First-principles data

We ran r2SCAN+rVV10 on (Li, Si)-codoped GaN in the rocksalt structure (12.5% and 25% of cation sites, respectively) (stress-free, one quasi-random Ga30Si12Li6N48 cell) and found that its CN_eff(N) is 5.0 and its mean bond length at N sites is 2.011 Å.

When layered hexagonal (held flat) AlN with Ca on 12.5% of the cation sites and Sn on 12.5% of the cation sites (stress-free, one quasi-random Al36Ca6Sn6N48 cell) is calculated with r2SCAN+rVV10, the CN_eff(N) is 4.1 and the mean bond length at N sites is 1.990 Å.

When layered hexagonal phase of GaN containing zinc at 16.7% and hafnium at 16.7% of the cation sites, constrained to stay flat (clamped to the wurtzite phase's (0001) plane at +2% biaxial strain, one quasi-random Ga32Zn8Hf8N48 cell) is calculated with r2SCAN+rVV10, the CN_eff(N) is 3.4 and the mean bond length at N sites is 1.943 Å.

We ran r2SCAN+rVV10 on layered hexagonal phase of GaN containing magnesium at 16.7% and silicon at 16.7% of the cation sites, constrained to stay flat (clamped to the wurtzite phase's (0001) plane at +2% biaxial strain, one quasi-random Ga32Mg8Si8N48 cell) and found that its CN_eff(N) is 3.3 and its mean bond length at N sites is 1.870 Å.